Relaxed structures from a DFT study of these cases:
- a Ge dangling bond (backed by two Si and one Ge) with added OH near the interface of SiO2 on relaxed Si0.75Ge0.25(001)
- a Ge dangling bond (backed by two Si and one Ge) near the interface of SiO2 on relaxed Si0.75Ge0.25(001)

They can include metastable forms and reference structures, such as a clean host or a free molecule. Learned potentials proposed many of the starting structures, and made any amorphous part.

A periodic cell (Ge24H4O73Si112, charge +2), relaxed in r2SCAN:
213
Lattice="10.9898 0 0 0 10.9898 0 0.0872 0.6446 30.3031" pbc="T T T"
H 2.737 8.363 0.045
O 10.666 5.236 0.161
O 10.906 0.377 0.306
O 5.291 9.137 0.412
O 3.509 10.96 0.38
Ge 6.599 1.221 0.529
Ge 1.731 7.336 0.545
Si 4.684 4.707 0.695
Si 6.561 6.269 0.706
Si 0.948 1.54 0.825
Si 9.854 10.198 0.775
Si 9.507 4.369 0.892
Si 5.766 8.243 1.706
Si 2.736 0.41 1.79
Si 5.59 2.917 1.934
Si 2.871 5.708 1.881
Si 0.107 8.509 1.921
Si 8.193 0.221 2.038
Si 10.819 2.972 2.193
Si 8.202 5.678 2.249
Si 4.205 7.116 3.222
Si 1.532 9.842 3.23
Si 4.139 1.625 3.26
Si 1.439 4.349 3.256
Si 9.68 7.165 3.311
Si 6.932 9.681 3.26
Si 9.515 1.559 3.475
Si 6.923 4.174 3.459
Ge 5.494 0.128 4.596
Si 2.856 8.472 4.633
Ge 0.058 0.156 4.661
Si 2.792 2.988 4.651
Ge 0.046 5.712 4.661
Ge 5.497 5.668 4.671
Si 8.329 8.471 4.713
Si 8.268 2.924 4.878
Ge 6.859 1.505 6.122
Ge 1.423 1.609 6.058
Si 4.121 4.32 6.087
Si 9.675 4.337 6.114
Ge 1.452 7.116 6.051
Ge 6.936 7.066 6.066
Si 4.154 9.802 6.073
Si 9.671 9.808 6.104
Si 2.797 0.199 7.431
Si 5.535 8.454 7.44
Si 8.303 0.172 7.476
Si 5.488 2.947 7.454
Si 0.044 2.97 7.469
Si 2.786 5.701 7.453
Si 8.3 5.69 7.467
Si 0.043 8.454 7.465
Si 4.123 1.592 8.804
Si 9.645 1.594 8.807
Si 1.425 4.329 8.811
Si 6.918 4.295 8.787
Si 4.151 7.088 8.792
Si 9.642 7.086 8.808
Si 1.437 9.818 8.8
Si 6.927 9.797 8.808
Si 2.802 2.982 10.176
Si 8.292 2.962 10.171
Ge 5.513 5.67 10.165
Ge 10.999 5.682 10.183
Si 2.81 8.466 10.17
Si 8.287 8.454 10.176
Ge 0.038 11.187 10.187
Ge 5.518 11.19 10.161
Ge 1.441 1.631 11.592
Ge 6.901 1.617 11.585
Si 4.143 4.312 11.589
Si 9.628 4.3 11.576
Ge 1.424 7.09 11.569
Ge 6.904 7.083 11.574
Si 4.165 9.811 11.562
Si 9.639 9.797 11.558
Si 2.781 5.678 12.948
Si 8.275 5.675 12.926
Si 10.998 8.447 12.94
Si 2.855 11.21 12.927
Si 8.278 11.169 12.903
Si 5.519 3.002 12.998
Si 11.019 2.997 12.971
Si 5.491 8.452 12.963
Si 9.615 1.587 14.227
Si 1.416 9.876 14.196
Si 4.178 1.589 14.347
Si 6.868 4.431 14.347
Si 9.635 7.016 14.277
Si 4.083 7.087 14.305
Si 6.961 9.76 14.263
Si 1.434 4.336 14.352
Si 8.266 2.973 15.562
Si 2.635 8.445 15.633
Si 8.324 8.406 15.646
Ge 10.964 11.166 15.591
Si 2.786 2.946 15.716
Ge 5.708 11.204 15.691
Ge 0.09 5.769 15.771
Ge 5.466 5.833 15.779
Ge 4.098 9.826 16.815
Si 10.094 9.357 16.869
Si 1.223 1.619 16.957
Si 7.15 1.604 17.042
Si 0.854 7.71 17.013
Ge 9.713 4.175 17.061
Si 4.217 4.273 17.082
Si 6.906 7.237 17.125
O 0.058 2.737 17.673
O 8.389 0.99 17.941
O 7.628 6.086 18.027
O 1.843 0.747 18.231
O 3.331 5.089 18.241
O 6.28 8.332 18.2
Si 5.465 2.628 18.257
H 3.89 9.847 18.315
O 9.735 9.778 18.423
O 4.345 1.451 18.536
H 0.378 3.023 18.549
O 1.091 7.545 18.647
Si 8.736 5.361 18.947
Si 8.827 10.936 19.102
Si 2.913 1.444 19.272
O 2.266 2.923 19.331
O 0.903 5.035 19.309
Si 2.425 4.51 19.451
O 9.773 6.481 19.484
O 7.446 10.291 19.641
O 5.956 3.097 19.724
Si 0.385 6.534 19.7
Si 6.454 9.023 19.678
O 9.695 0.717 20.237
O 8.028 4.626 20.19
O 4.996 9.535 20.186
O 3.097 0.901 20.755
Si 6.58 4.154 20.767
O 7.017 7.963 20.769
O 3.001 4.838 20.899
O 5.547 5.389 20.862
O 3.778 7.331 20.872
O 0.796 6.834 21.212
Si 4.121 5.86 21.449
Si 4.181 8.805 21.403
Si 10.258 11.296 21.718
O 2.857 9.6 21.846
O 0.863 0.481 21.908
O 9.946 9.722 21.851
Si 2.44 11.16 22.051
O 6.787 3.411 22.163
Si 6.753 7.995 22.386
O 5.266 8.629 22.61
O 9.472 1.138 22.842
Si 0.438 6.605 22.779
O 6.891 6.501 22.947
O 4.05 5.848 23.046
O 10.107 7.463 23.075
O 7.835 8.911 23.136
O 10.927 5.113 23.151
Si 9.446 8.909 23.152
O 3.02 0.635 23.473
O 5.021 2.212 23.745
Si 6.369 3.072 23.693
O 1.747 6.975 23.655
Si 9.086 1.815 24.265
O 7.523 2.156 24.312
Si 3.099 6.32 24.28
O 9.951 3.144 24.434
Si 7.056 5.852 24.428
O 6.204 4.474 24.485
Si 10.053 4.737 24.474
O 9.936 9.533 24.518
Si 3.933 1.376 24.598
O 8.608 5.454 24.569
O 2.783 5.018 25.154
O 3.894 7.406 25.166
O 3.014 2.428 25.398
O 9.367 0.86 25.52
O 6.496 6.939 25.497
O 4.616 11.381 25.695
O 10.856 5.186 25.791
Si 10.082 10.444 25.81
O 0.679 10.636 26.025
Si 3.155 3.833 26.174
Si 5.134 7.511 26.215
O 5.233 9.049 26.708
O 4.609 4.019 26.856
Si 4.486 10.454 27.039
O 9.415 9.742 27.107
O 2.91 10.234 27.326
O 2.156 3.858 27.413
Si 10.584 5.128 27.377
Si 1.432 10.835 27.443
O 4.867 6.568 27.5
O 9.086 5.657 27.706
O 1.346 1.402 27.805
O 10.71 3.604 27.96
Si 5.144 5.044 27.987
O 0.678 6.142 28.047
O 6.716 4.693 28.109
Si 1.171 2.928 28.261
O 5.067 11.112 28.423
O 0.614 9.982 28.55
Si 10.046 9.495 28.573
Si 7.95 5.433 28.83
O 10.076 7.958 29.024
O 4.44 4.889 29.44
Si 0.322 6.962 29.401
O 7.366 6.812 29.499
H 7.41 2.411 29.614
O 9.226 10.323 29.692
O 1.549 3.023 29.824
O 8.57 4.493 30.015
Si 5.066 11.236 30.063

A periodic cell (Ge24H4O73Si112, charge +1, net moment 1 μB), relaxed in r2SCAN:
213
Lattice="10.9898 0 0 0 10.9898 0 0.0872 0.6446 30.3031" pbc="T T T"
H 2.73 8.354 0.038
O 10.641 5.246 0.153
O 10.906 0.385 0.295
O 5.284 9.135 0.413
O 3.502 10.96 0.376
Ge 6.595 1.221 0.535
Ge 1.724 7.33 0.546
Si 4.682 4.706 0.7
Si 6.559 6.269 0.71
Si 0.947 1.544 0.836
Si 9.856 10.203 0.765
Si 9.499 4.368 0.9
Si 5.761 8.24 1.708
Si 2.73 0.408 1.792
Si 5.585 2.915 1.938
Si 2.867 5.705 1.882
Si 0.1 8.51 1.915
Si 8.194 0.216 2.034
Si 10.814 2.971 2.199
Si 8.194 5.674 2.254
Si 4.202 7.111 3.224
Si 1.528 9.837 3.229
Si 4.136 1.62 3.263
Si 1.436 4.347 3.261
Si 9.676 7.162 3.312
Si 6.931 9.678 3.259
Si 9.51 1.554 3.478
Si 6.918 4.169 3.466
Ge 5.493 0.125 4.594
Si 2.85 8.467 4.631
Ge 0.054 0.15 4.66
Si 2.788 2.982 4.653
Ge 0.042 5.71 4.66
Ge 5.492 5.661 4.674
Si 8.325 8.467 4.713
Si 8.264 2.916 4.879
Ge 6.855 1.5 6.127
Ge 1.419 1.601 6.059
Si 4.116 4.313 6.091
Si 9.671 4.331 6.113
Ge 1.448 7.111 6.055
Ge 6.933 7.06 6.068
Si 4.149 9.798 6.068
Si 9.667 9.802 6.106
Si 2.794 0.189 7.43
Si 5.527 8.451 7.433
Si 8.299 0.165 7.476
Si 5.484 2.939 7.457
Si 0.038 2.963 7.465
Si 2.781 5.694 7.453
Si 8.296 5.681 7.465
Si 0.039 8.448 7.465
Si 4.119 1.58 8.806
Si 9.644 1.585 8.807
Si 1.421 4.317 8.809
Si 6.915 4.288 8.79
Si 4.148 7.085 8.79
Si 9.636 7.078 8.808
Si 1.434 9.811 8.802
Si 6.915 9.79 8.802
Si 2.795 2.969 10.171
Si 8.288 2.95 10.17
Ge 5.51 5.67 10.159
Ge 10.995 5.671 10.179
Si 8.271 8.445 10.165
Si 2.807 8.458 10.171
Ge 0.037 11.181 10.187
Ge 5.513 11.179 10.166
Si 9.62 9.79 11.54
Ge 1.445 1.617 11.601
Ge 6.899 1.609 11.589
Si 4.138 4.307 11.573
Si 9.624 4.289 11.576
Ge 1.419 7.076 11.567
Ge 6.894 7.081 11.577
Si 4.157 9.804 11.573
Si 2.782 5.662 12.943
Si 8.269 5.667 12.922
Si 10.977 8.441 12.909
Si 2.851 11.202 12.943
Si 8.273 11.153 12.905
Si 5.508 3.004 12.983
Si 11.015 2.985 12.973
Si 5.485 8.441 12.971
Si 9.611 1.574 14.231
Si 1.398 9.834 14.173
Si 4.209 1.586 14.35
Si 6.86 4.426 14.342
Si 9.633 7.009 14.265
Si 4.063 7.077 14.312
Si 6.949 9.761 14.277
Si 1.437 4.319 14.355
Si 8.252 2.959 15.559
Si 2.632 8.448 15.604
Si 8.319 8.395 15.637
Ge 10.978 11.149 15.581
Si 2.792 2.921 15.719
Ge 5.676 11.176 15.695
Ge 0.092 5.766 15.762
Ge 5.463 5.835 15.781
Ge 3.872 10.019 16.792
Si 10.091 9.349 16.853
Si 1.244 1.582 16.966
Si 7.123 1.583 17.024
Ge 9.723 4.154 17.045
Si 0.86 7.717 16.986
Si 4.21 4.269 17.076
Si 6.917 7.228 17.133
O 0.069 2.731 17.652
O 8.374 0.993 17.935
O 7.64 6.031 17.985
O 3.334 5.095 18.241
O 1.776 0.779 18.324
Si 5.451 2.62 18.25
O 6.376 8.3 18.258
H 3.94 9.729 18.279
O 9.727 9.775 18.409
H 0.369 2.997 18.54
O 4.323 1.461 18.569
O 1.085 7.557 18.63
Si 8.748 5.338 18.928
Si 8.836 10.944 19.087
Si 2.894 1.463 19.309
O 0.903 5.052 19.312
O 2.27 2.949 19.378
Si 2.426 4.534 19.455
O 9.764 6.482 19.469
O 5.96 3.105 19.713
Si 0.376 6.551 19.68
Si 6.496 9.03 19.703
O 7.472 10.312 19.678
O 9.725 0.723 20.215
O 8.038 4.628 20.189
O 5.036 9.547 20.21
O 3.094 0.931 20.798
Si 6.585 4.158 20.752
O 7.059 7.995 20.824
O 2.997 4.883 20.904
O 5.559 5.399 20.86
O 3.806 7.354 20.899
O 0.779 6.86 21.199
Si 4.213 8.828 21.42
Si 4.138 5.876 21.453
Si 10.255 11.289 21.699
O 9.905 9.72 21.834
O 2.882 9.611 21.865
O 0.856 11.436 21.933
Si 2.44 11.161 22.071
O 6.776 3.418 22.156
Si 6.767 8.018 22.428
O 5.283 8.656 22.645
O 9.466 1.14 22.819
Si 0.447 6.617 22.765
O 6.885 6.513 22.968
O 10.934 5.128 23.149
O 4.074 5.843 23.054
O 10.126 7.478 23.096
O 7.85 8.907 23.218
Si 9.46 8.922 23.163
O 3.005 0.636 23.503
O 1.765 6.976 23.637
Si 6.364 3.073 23.682
O 5.005 2.228 23.751
Si 9.076 1.818 24.236
O 7.508 2.135 24.289
Si 3.11 6.319 24.274
O 9.924 3.159 24.398
Si 7.062 5.854 24.44
O 6.227 4.467 24.496
Si 10.055 4.747 24.466
O 10.011 9.577 24.493
Si 3.928 1.384 24.61
O 8.62 5.482 24.581
O 2.78 5.022 25.154
O 3.896 7.404 25.173
O 3.011 2.433 25.418
O 9.371 0.879 25.502
O 6.497 6.929 25.52
O 4.625 11.393 25.705
O 10.861 5.161 25.794
Si 10.11 10.478 25.796
O 0.699 10.699 26.034
Si 3.156 3.844 26.18
Si 5.134 7.511 26.224
O 5.242 9.053 26.706
O 4.612 4.035 26.853
Si 4.496 10.458 27.042
O 9.439 9.759 27.083
O 2.921 10.225 27.324
O 2.166 3.876 27.428
Si 10.586 5.111 27.379
O 4.862 6.579 27.516
Si 1.454 10.851 27.454
O 9.087 5.637 27.71
O 1.406 1.412 27.845
O 10.722 3.588 27.964
Si 5.142 5.051 27.994
O 0.675 6.13 28.048
O 6.713 4.697 28.113
Si 1.192 2.938 28.282
O 5.072 11.114 28.427
O 0.625 9.989 28.544
Si 10.057 9.505 28.556
Si 7.951 5.428 28.837
O 10.082 7.964 28.992
O 4.436 4.886 29.443
Si 0.316 6.963 29.396
O 7.373 6.81 29.503
H 7.396 2.405 29.61
O 9.235 10.33 29.673
O 1.553 3.048 29.846
O 8.564 4.483 30.021
Si 5.064 11.237 30.07

A periodic cell (Ge24H4O73Si112, charge +2), relaxed in r2SCAN:
213
Lattice="10.9898 0 0 0 10.9898 0 0.0872 0.6446 30.3031" pbc="T T T"
H 2.74 8.355 0.027
O 10.647 5.263 0.142
O 10.907 0.382 0.318
O 5.285 9.12 0.422
O 3.505 10.948 0.383
Ge 6.598 1.202 0.514
Ge 1.726 7.324 0.501
Si 4.683 4.697 0.679
Si 6.575 6.253 0.697
Si 0.95 1.548 0.817
Si 9.855 10.193 0.753
Si 9.513 4.363 0.861
Si 5.771 8.232 1.712
Si 2.739 0.397 1.792
Si 5.591 2.904 1.923
Si 2.865 5.702 1.864
Si 0.109 8.493 1.9
Si 8.192 0.214 2.033
Si 10.819 2.979 2.199
Si 8.21 5.659 2.249
Si 4.144 1.618 3.249
Si 1.446 4.345 3.248
Si 4.198 7.103 3.206
Si 1.524 9.828 3.208
Si 9.685 7.151 3.293
Si 6.943 9.67 3.255
Si 6.921 4.161 3.442
Si 9.514 1.554 3.461
Ge 5.501 0.121 4.599
Si 2.855 8.462 4.631
Ge 0.065 0.143 4.662
Si 2.799 2.975 4.655
Ge 0.049 5.705 4.666
Ge 5.492 5.666 4.674
Si 8.329 8.453 4.717
Si 8.261 2.915 4.883
Ge 1.46 7.103 6.046
Ge 6.865 1.49 6.122
Ge 1.437 1.586 6.053
Si 4.13 4.301 6.082
Si 9.677 4.322 6.103
Ge 6.942 7.046 6.064
Si 4.157 9.79 6.058
Si 9.679 9.788 6.095
Si 5.534 8.441 7.445
Si 2.81 0.175 7.452
Si 0.05 2.948 7.467
Si 5.493 2.932 7.478
Si 2.794 5.684 7.465
Si 8.303 5.671 7.485
Si 0.051 8.438 7.481
Si 8.31 11.139 7.488
Si 4.139 1.563 8.821
Si 9.66 1.572 8.8
Si 1.434 4.296 8.803
Si 6.927 4.274 8.802
Si 4.16 7.072 8.788
Si 9.652 7.066 8.815
Si 1.448 9.792 8.813
Si 6.924 9.777 8.803
Si 8.314 2.934 10.193
Si 2.8 2.952 10.195
Ge 11.01 5.645 10.199
Ge 5.518 5.664 10.186
Si 2.817 8.43 10.202
Si 8.279 8.437 10.187
Ge 0.049 11.173 10.209
Ge 5.543 11.167 10.206
Si 9.63 9.783 11.55
Ge 1.452 1.601 11.621
Ge 6.953 1.588 11.617
Si 4.143 4.294 11.582
Si 9.645 4.27 11.603
Ge 1.442 7.024 11.584
Ge 6.914 7.066 11.59
Si 4.175 9.78 11.582
Si 10.974 8.398 12.898
Si 0.043 2.97 13.027
Si 5.548 3.006 12.973
Si 2.782 5.608 13.01
Si 8.283 5.653 12.956
Si 5.504 8.421 12.997
Si 2.859 11.175 12.96
Si 8.333 11.153 12.986
Si 1.385 9.773 14.141
Si 4.255 1.59 14.301
Si 9.669 1.583 14.344
Si 4.085 7.046 14.324
Si 9.661 6.987 14.287
Si 6.976 9.737 14.297
Si 6.873 4.407 14.367
Si 1.438 4.266 14.452
Si 8.273 3.002 15.632
Si 2.651 8.423 15.579
Ge 0.091 11.132 15.643
Si 8.345 8.375 15.661
Ge 5.667 11.16 15.669
Si 2.829 2.816 15.756
Ge 0.057 5.732 15.827
Ge 5.468 5.812 15.813
Ge 3.738 10.153 16.729
Si 2.002 0.834 16.865
Si 10.126 9.341 16.863
Si 7.1 1.565 17.009
Si 0.885 7.704 16.978
Si 4.199 4.231 17.09
Ge 9.722 4.135 17.194
Si 6.901 7.247 17.162
O 10.872 2.802 17.583
O 8.339 0.938 17.898
O 7.557 6.09 18.094
O 3.26 5.051 18.198
O 6.336 8.385 18.204
H 3.959 9.732 18.169
Si 5.473 2.629 18.284
O 9.732 9.764 18.407
O 1.844 0.68 18.524
H 0.223 2.865 18.483
O 1.126 7.588 18.62
O 4.332 1.53 18.715
Si 8.735 5.428 18.981
Si 8.837 10.938 19.077
O 0.848 5.106 19.314
Si 2.89 1.511 19.449
O 2.19 2.955 19.422
Si 2.348 4.534 19.437
O 9.759 6.606 19.443
O 6.145 3.153 19.657
Si 0.371 6.617 19.675
Si 6.465 9.063 19.679
O 7.48 10.311 19.695
O 9.721 0.726 20.201
O 5.006 9.586 20.183
O 8.079 4.768 20.306
Si 6.62 4.216 20.763
O 5.521 5.395 20.827
O 6.998 7.99 20.783
O 2.955 4.923 20.866
O 3.793 7.382 20.878
O 3.131 1.064 20.964
O 0.77 6.926 21.196
Si 4.108 5.894 21.416
Si 4.189 8.861 21.394
Si 10.247 11.296 21.685
O 2.86 9.647 21.84
O 9.918 9.721 21.822
O 0.842 0.471 21.958
Si 2.424 11.186 22.127
O 6.743 3.442 22.159
Si 6.734 8.029 22.391
O 5.26 8.686 22.622
O 9.426 1.123 22.804
Si 0.439 6.646 22.753
O 6.843 6.527 22.95
O 4.05 5.849 23.023
O 10.93 5.148 23.117
O 10.118 7.493 23.118
Si 9.441 8.933 23.142
O 7.831 8.91 23.168
O 2.97 0.582 23.593
O 1.752 6.988 23.641
Si 6.333 3.084 23.678
O 4.967 2.244 23.76
Si 9.043 1.828 24.206
Si 3.101 6.321 24.249
O 7.474 2.135 24.282
O 9.889 3.173 24.337
Si 10.034 4.758 24.415
Si 7.045 5.866 24.414
O 6.211 4.478 24.5
O 9.952 9.598 24.488
Si 3.916 1.384 24.63
O 8.605 5.501 24.55
O 2.778 5.022 25.137
O 3.892 7.394 25.164
O 2.991 2.422 25.449
O 9.366 0.92 25.497
O 6.498 6.934 25.516
O 4.648 11.417 25.73
O 10.842 5.143 25.761
Si 10.081 10.506 25.776
O 0.676 10.702 26.025
Si 3.144 3.85 26.167
Si 5.13 7.51 26.205
O 5.228 9.048 26.704
O 4.601 4.033 26.849
Si 4.49 10.455 27.031
O 9.416 9.793 27.078
Si 10.574 5.107 27.338
O 2.912 10.241 27.319
O 2.159 3.895 27.426
Si 1.44 10.858 27.433
O 4.865 6.584 27.513
O 9.08 5.64 27.692
O 1.387 1.416 27.849
O 10.711 3.598 27.963
Si 5.133 5.054 27.973
O 0.657 6.136 28.014
O 6.7 4.686 28.123
Si 1.184 2.947 28.261
O 5.068 11.092 28.433
Si 10.048 9.519 28.531
O 0.617 9.998 28.538
Si 7.948 5.422 28.811
O 10.071 7.977 28.98
O 4.428 4.89 29.433
Si 0.302 6.968 29.353
O 7.382 6.804 29.499
H 7.408 2.399 29.602
O 9.231 10.329 29.674
O 1.544 3.052 29.836
O 8.569 4.481 30.004
Si 5.061 11.216 30.059

A periodic cell (Ge24H4O73Si112), relaxed in r2SCAN:
213
Lattice="10.9898 0 0 0 10.9898 0 0.0872 0.6446 30.3031" pbc="T T T"
H 2.728 8.354 0.036
O 10.635 5.255 0.136
O 10.912 0.383 0.302
O 5.282 9.136 0.434
O 3.504 10.966 0.383
Ge 6.602 1.22 0.545
Ge 1.724 7.328 0.546
Si 4.687 4.715 0.707
Si 6.564 6.276 0.721
Si 0.95 1.547 0.835
Si 9.86 10.205 0.78
Si 9.501 4.375 0.896
Si 5.766 8.242 1.727
Si 2.732 0.413 1.801
Si 5.59 2.918 1.941
Si 2.871 5.709 1.89
Si 0.106 8.509 1.922
Si 8.2 0.217 2.049
Si 10.819 2.977 2.195
Si 8.201 5.675 2.26
Si 4.207 7.112 3.237
Si 1.534 9.837 3.235
Si 4.143 1.621 3.268
Si 1.441 4.346 3.269
Si 9.684 7.161 3.32
Si 6.938 9.678 3.274
Si 9.521 1.559 3.486
Si 6.924 4.169 3.47
Ge 5.5 0.127 4.605
Si 2.855 8.468 4.641
Ge 0.063 0.15 4.669
Si 2.796 2.979 4.661
Ge 0.049 5.709 4.67
Ge 5.5 5.659 4.685
Si 8.334 8.463 4.724
Si 8.27 2.918 4.887
Ge 6.865 1.499 6.137
Ge 1.435 1.592 6.071
Si 4.125 4.307 6.101
Si 9.678 4.33 6.124
Ge 1.456 7.108 6.066
Ge 6.943 7.056 6.08
Si 4.156 9.797 6.078
Si 9.678 9.799 6.116
Si 5.535 8.449 7.44
Si 2.808 0.182 7.451
Si 8.309 0.162 7.485
Si 5.495 2.935 7.471
Si 0.05 2.956 7.466
Si 2.789 5.689 7.462
Si 8.306 5.679 7.482
Si 0.049 8.444 7.479
Si 4.138 1.573 8.828
Si 9.661 1.58 8.812
Si 1.431 4.304 8.813
Si 6.926 4.281 8.807
Si 4.159 7.08 8.795
Si 9.649 7.075 8.826
Si 1.445 9.8 8.822
Si 6.925 9.786 8.81
Si 8.314 2.943 10.18
Si 2.801 2.961 10.183
Ge 5.517 5.669 10.168
Ge 11.007 5.65 10.188
Si 2.819 8.438 10.189
Si 8.28 8.447 10.176
Ge 0.048 11.178 10.2
Ge 5.541 11.174 10.192
Ge 1.452 1.612 11.619
Ge 6.952 1.597 11.612
Si 4.143 4.304 11.578
Si 9.641 4.278 11.602
Ge 1.437 7.035 11.581
Ge 6.91 7.073 11.585
Si 4.172 9.792 11.581
Si 9.627 9.791 11.553
Si 8.28 5.662 12.939
Si 10.974 8.405 12.882
Si 2.858 11.185 12.947
Si 0.042 2.978 13.009
Si 5.547 3.015 12.953
Si 2.782 5.617 12.989
Si 5.505 8.43 12.977
Si 8.331 11.163 12.971
Si 1.378 9.785 14.134
Si 4.254 1.606 14.293
Si 9.665 1.596 14.332
Si 9.656 6.996 14.278
Si 4.082 7.057 14.312
Si 6.969 9.75 14.29
Si 1.437 4.277 14.438
Si 6.87 4.415 14.354
Si 8.267 3.007 15.617
Si 2.648 8.432 15.563
Si 8.344 8.388 15.649
Ge 0.087 11.145 15.626
Si 2.825 2.83 15.742
Ge 5.664 11.173 15.654
Ge 0.06 5.744 15.808
Ge 5.466 5.824 15.795
Ge 3.73 10.168 16.711
Si 1.993 0.849 16.85
Si 10.126 9.355 16.847
Si 7.092 1.577 16.998
Si 0.884 7.713 16.964
Si 4.197 4.243 17.074
Si 6.897 7.26 17.142
Ge 9.714 4.153 17.168
O 10.847 2.819 17.608
O 8.32 0.953 17.915
O 7.544 6.118 18.106
O 3.264 5.057 18.204
O 6.329 8.398 18.197
H 3.943 9.753 18.156
Si 5.471 2.647 18.266
O 9.738 9.78 18.401
O 1.841 0.695 18.519
H 0.21 2.918 18.5
O 1.12 7.594 18.617
O 4.334 1.544 18.712
Si 8.73 5.435 18.96
Si 8.838 10.946 19.07
O 0.849 5.11 19.324
Si 2.892 1.52 19.436
O 2.19 2.963 19.445
Si 2.351 4.542 19.436
O 9.753 6.608 19.451
O 6.124 3.166 19.658
Si 0.365 6.623 19.666
Si 6.467 9.067 19.668
O 7.495 10.305 19.71
O 9.72 0.729 20.209
O 5.013 9.598 20.188
O 8.075 4.775 20.295
Si 6.619 4.225 20.752
O 5.522 5.407 20.842
O 6.988 7.987 20.776
O 2.952 4.937 20.871
O 3.792 7.394 20.883
O 3.141 1.067 20.954
O 0.762 6.932 21.195
Si 4.105 5.904 21.418
Si 4.195 8.872 21.394
Si 10.257 11.31 21.687
O 9.937 9.736 21.842
O 2.869 9.658 21.852
O 0.853 0.487 21.959
Si 2.437 11.202 22.124
O 6.752 3.453 22.153
Si 6.735 8.034 22.381
O 5.262 8.691 22.624
O 9.448 1.145 22.812
Si 0.437 6.655 22.751
O 4.047 5.863 23.027
O 6.851 6.536 22.953
O 10.929 5.161 23.131
O 10.117 7.503 23.123
Si 9.44 8.943 23.149
O 7.831 8.923 23.151
O 2.981 0.603 23.591
O 1.751 7.001 23.64
Si 6.346 3.095 23.671
O 4.987 2.244 23.755
Si 9.061 1.843 24.217
O 7.492 2.156 24.279
Si 3.1 6.337 24.255
O 9.905 3.188 24.363
Si 10.04 4.776 24.438
Si 7.043 5.877 24.419
O 6.211 4.488 24.494
O 9.921 9.596 24.51
Si 3.929 1.399 24.635
O 8.603 5.508 24.557
O 2.777 5.042 25.147
O 3.891 7.414 25.163
O 3.01 2.451 25.439
O 9.373 0.927 25.502
O 6.491 6.948 25.512
O 4.656 11.436 25.738
O 10.839 5.175 25.779
Si 10.077 10.508 25.795
O 0.676 10.69 26.018
Si 3.15 3.871 26.181
Si 5.127 7.527 26.212
O 5.229 9.068 26.7
O 4.605 4.06 26.858
Si 4.496 10.476 27.049
O 9.415 9.809 27.099
O 2.913 10.26 27.306
O 2.158 3.901 27.429
Si 10.574 5.131 27.364
Si 1.438 10.868 27.432
O 4.86 6.602 27.513
O 9.078 5.656 27.708
O 1.374 1.433 27.809
O 10.713 3.611 27.96
Si 5.138 5.076 27.996
O 0.666 6.151 28.03
O 6.707 4.715 28.118
Si 1.181 2.954 28.271
O 5.069 11.106 28.445
O 0.621 10.012 28.535
Si 10.053 9.53 28.557
Si 7.949 5.441 28.84
O 10.083 7.985 28.979
O 4.434 4.91 29.446
Si 0.312 6.977 29.384
O 7.376 6.822 29.511
H 7.402 2.397 29.617
O 9.234 10.338 29.69
O 1.55 3.04 29.834
O 8.562 4.491 30.018
Si 5.066 11.236 30.086
